Simulation summary

LAK on r2SCAN geometries run on a-InGaZnO4 model prepared by cooling at 3 K/ps, Zn atom (neighbours O at 1.94, 1.97, 2.02 and 2.06 Å; H at 1.81 Å; nearest metal Ga at 2.85 Å; 1.81 Å from the defect) at interstitial H (charge 0; as H on metal; nearest metals Zn at 1.8 Å, Zn at 1.9 Å, Ga at 2.5 Å, Zn at 2.8 Å and Ga at 3.2 Å) (remark: a learned potential made the glass; the structure isn't a minimum in HSE06; the isotropic part lacks core polarization; this form is never the stable one in HSE06) finished: Fermi contact term a_iso for ⁶⁷Zn = -65.4 MHz, ⁶⁷Zn hyperfine tensor eigenvalue closest to zero = -50.5 MHz, principal ⁶⁷Zn hyperfine coupling constant of intermediate magnitude = -62.1 MHz, ⁶⁷Zn hyperfine tensor eigenvalue of greatest magnitude = -83.4 MHz
transition-state theory on ωB97M-V//r2SCAN+rVV10 run on amorphous SiO2 with 4.1 Si-CH3 per nm², reaction HfCp(NMe2)3 → Hf(C5H5)(NMe2)2* + NMe2* (opening one of the surface's Si-O bonds; HfCp(NMe2)3 = (cyclopentadienyl)tris(dimethylamido)hafnium), 1.45 nm² cell, gas at 10 Pa (remark: r2SCAN+rVV10 missed its lab check on sticking probabilities; an unconfirmed saddle; may include the release of crowding strain; one patch of a glass that a learned potential made; the product can fall back, so it assumes a further step that takes 1 s; the slab may have a lower form; with estimated vibrations) finished: common logarithm of the net per-site reaction rate in s⁻¹ at 150 °C, competition from other reactions ignored = -9.6, common logarithm of the net per-site reaction rate in s⁻¹ at 250 °C, competition from other reactions ignored = -10.8, common logarithm of the net per-site reaction rate in s⁻¹ at 350 °C, competition from other reactions ignored = -11.6, common logarithm of the net per-site reaction rate in s⁻¹ at 450 °C, competition from other reactions ignored = -12.2